Task: estimate the GGA-PBEsol result for Y_{Sn} in Cu3Au-type Pt₃Sn (1 in every 8 substituted).
Answer: substitution energy -2.28 eV